First-principles data

We ran DFT (PBE) on HfZr$_{2}$O$_{6}$ (Immm) and found that its mean electron effective mass is 0.87 m_e. We ran PET-OMat-S+D3(BJ) (machine-learned potential) on CrSi2 (P6422) (+2.4% uniaxial strain along [0001], other dimensions held) and found that its energy relative to the unstrained cell is 7.448 meV/atom and its uniaxial stress, positive in tension is 8.443 GPa. When CsKI2 (R-3m) (at 2 GPa) is calculated with DFT-LDA, the calculated band gap is 3.9 eV. We ran HSE06 hybrid DFT on KCu3O2 (R-3m) and found that its calculated band gap is 3.0 eV. We ran revPBE on HfGeSi2O8 (P1) (remark: doubtful: it includes the strain energy of another functional's geometry) and found that its energy relative to the C222 order is -100.7 meV/atom. We ran MEAM (force field) on Si$_{7}$C$_{3}$ (R3m) (remark: doubtful: it relaxed to a cell whose proportions differ from the given one's by over 8%) and found that its elastic Debye temperature is 725.4 K. We ran DFT (PBEsol) on AuAgSn2 (P3m1) (on the lattice of AuCuSn2) and found that its density of states within about 0.4 eV of the Fermi level is 0.307 states/eV per atom. We ran DFT (PBEsol) on rutile-type ZrO$_{2}$ and found that its energy relative to the Pca21 structure is 58.63 meV/atom.